## Al9 La1 Y2 in R-3m
anisotropic Eliashberg theory in r2SCAN results
superconducting temperature by anisotropic Eliashberg theory in r2SCAN, with any correction for spin-orbit coupling: 0.1 K

## Nb4ZnGa9 in Cmmm, spin-orbit: if heavy
anisotropic Eliashberg theory in r2SCAN results
superconducting temperature by anisotropic Eliashberg theory in r2SCAN, with any correction for spin-orbit coupling: 3.0 K

## B2 Ru3 Y1 in P6/mmm, spin-orbit: if heavy
anisotropic Eliashberg theory in r2SCAN results
superconducting temperature by anisotropic Eliashberg theory in r2SCAN, with any correction for spin-orbit coupling: 5.5 K

## Ca1 Rh4 Y1 in F-43m, spin-orbit: if heavy
anisotropic Eliashberg theory in r2SCAN results
superconducting temperature by anisotropic Eliashberg theory in r2SCAN, with any correction for spin-orbit coupling: 0.4 K

## B2 Nb3 Ti2 in Pmmn, spin-orbit: if heavy
anisotropic Eliashberg theory in r2SCAN results
superconducting temperature by anisotropic Eliashberg theory in r2SCAN, with any correction for spin-orbit coupling: 8.2 K

## Ni1 Se6 V2 in C2/m, spin-orbit: if heavy
anisotropic Eliashberg theory in r2SCAN results
superconducting temperature by anisotropic Eliashberg theory in r2SCAN, with any correction for spin-orbit coupling: 0.8 K

## BeAl4B7 in P-6m2, spin-orbit: if heavy
anisotropic Eliashberg theory in r2SCAN results
superconducting temperature by anisotropic Eliashberg theory in r2SCAN, with any correction for spin-orbit coupling: 0.5 K

## LiTiAl6 in Fm-3m, spin-orbit: if heavy
anisotropic Eliashberg theory in r2SCAN results
superconducting temperature by anisotropic Eliashberg theory in r2SCAN, with any correction for spin-orbit coupling: 0.0 K

## molybdenum diboride (MoB2) in R-3m, spin-orbit: if heavy
anisotropic Eliashberg theory in r2SCAN results
superconducting temperature by anisotropic Eliashberg theory in r2SCAN, with any correction for spin-orbit coupling: 7.2 K

## CsCl-type LaIn, spin-orbit: if heavy
anisotropic Eliashberg theory in r2SCAN results
superconducting temperature by anisotropic Eliashberg theory in r2SCAN, with any correction for spin-orbit coupling: 0.0 K

## N3 O1 Sc3 Zr1 in Pm-3m, spin-orbit: if heavy
anisotropic Eliashberg theory in r2SCAN results
superconducting temperature by anisotropic Eliashberg theory in r2SCAN, with any correction for spin-orbit coupling: 0.6 K

## Rh1 Sr2 in I4/m, spin-orbit: if heavy
anisotropic Eliashberg theory in r2SCAN results
superconducting temperature by anisotropic Eliashberg theory in r2SCAN, with any correction for spin-orbit coupling: 0.0 K

## Be3TiN3 in P63/mmc, spin-orbit: if heavy
anisotropic Eliashberg theory in r2SCAN results
superconducting temperature by anisotropic Eliashberg theory in r2SCAN, with any correction for spin-orbit coupling: 6.9 K

## Rh1 Ru1 Ti2 in Fm-3m, spin-orbit: if heavy
anisotropic Eliashberg theory in r2SCAN results
superconducting temperature by anisotropic Eliashberg theory in r2SCAN, with any correction for spin-orbit coupling: 5.9 K

## Ti3NbN4 in Pm-3m
anisotropic Eliashberg theory in r2SCAN results
superconducting temperature by anisotropic Eliashberg theory in r2SCAN, with any correction for spin-orbit coupling: 23.6 K

## C6 Nb5 Y1 in C2/m, spin-orbit: if heavy
anisotropic Eliashberg theory in r2SCAN results
superconducting temperature by anisotropic Eliashberg theory in r2SCAN, with any correction for spin-orbit coupling: 11.6 K

## Ca1 Pd1 Si3 in I4mm, spin-orbit: if heavy
anisotropic Eliashberg theory in r2SCAN results
superconducting temperature by anisotropic Eliashberg theory in r2SCAN, with any correction for spin-orbit coupling: 3.4 K

## B4 Mg3 O1 in R-3m, spin-orbit: if heavy
anisotropic Eliashberg theory in r2SCAN results
superconducting temperature by anisotropic Eliashberg theory in r2SCAN, with any correction for spin-orbit coupling: 37.4 K

## Al1 Si5 Y3 in I4_1md, spin-orbit: if heavy
anisotropic Eliashberg theory in r2SCAN results
superconducting temperature by anisotropic Eliashberg theory in r2SCAN, with any correction for spin-orbit coupling: 5.6 K

## As1 Sc3 Se2 in Immm
anisotropic Eliashberg theory in r2SCAN results
superconducting temperature by anisotropic Eliashberg theory in r2SCAN, with any correction for spin-orbit coupling: 0.2 K

## Al7 Ti1 in P4/mmm, spin-orbit: if heavy
anisotropic Eliashberg theory in r2SCAN results
superconducting temperature by anisotropic Eliashberg theory in r2SCAN, with any correction for spin-orbit coupling: 4.7 K

## scandium monosulfide (ScS) in P-6m2, spin-orbit: if heavy
anisotropic Eliashberg theory in r2SCAN results
superconducting temperature by anisotropic Eliashberg theory in r2SCAN, with any correction for spin-orbit coupling: 2.4 K

## C3 Ti2 V1 in P6_3/mmc, spin-orbit: if heavy
anisotropic Eliashberg theory in r2SCAN results
superconducting temperature by anisotropic Eliashberg theory in r2SCAN, with any correction for spin-orbit coupling: 35.6 K

## Br1 C1 Y1 in C2/m, spin-orbit: if heavy
anisotropic Eliashberg theory in r2SCAN results
superconducting temperature by anisotropic Eliashberg theory in r2SCAN, with any correction for spin-orbit coupling: 6.4 K

## Sc1 Zr2 in P6/mmm, spin-orbit: if heavy
anisotropic Eliashberg theory in r2SCAN results
superconducting temperature by anisotropic Eliashberg theory in r2SCAN, with any correction for spin-orbit coupling: 9.2 K

## As3 Si1 Ti4 in P-6m2, spin-orbit: if heavy
anisotropic Eliashberg theory in r2SCAN results
superconducting temperature by anisotropic Eliashberg theory in r2SCAN, with any correction for spin-orbit coupling: 0.0 K

## niobium digermanide (NbGe2) in Fddd, spin-orbit: if heavy
anisotropic Eliashberg theory in r2SCAN results
superconducting temperature by anisotropic Eliashberg theory in r2SCAN, with any correction for spin-orbit coupling: 1.2 K

## Ga1 N3 V4 in P6_3/mmc, spin-orbit: if heavy
anisotropic Eliashberg theory in r2SCAN results
superconducting temperature by anisotropic Eliashberg theory in r2SCAN, with any correction for spin-orbit coupling: 4.1 K

## Ba2Ni2Cu in Cmce
anisotropic Eliashberg theory in r2SCAN results
superconducting temperature by anisotropic Eliashberg theory in r2SCAN, with any correction for spin-orbit coupling: 0.2 K

## scandium monogermanide (ScGe) in Pnma, spin-orbit: if heavy
anisotropic Eliashberg theory in r2SCAN results
superconducting temperature by anisotropic Eliashberg theory in r2SCAN, with any correction for spin-orbit coupling: 0.0 K

## Al1 C2 V3 in P6_3/mmc
anisotropic Eliashberg theory in r2SCAN results
superconducting temperature by anisotropic Eliashberg theory in r2SCAN, with any correction for spin-orbit coupling: 0.0 K

## fcc copper
anisotropic Eliashberg theory in r2SCAN results
superconducting temperature by anisotropic Eliashberg theory in r2SCAN, with any correction for spin-orbit coupling: 0.0 K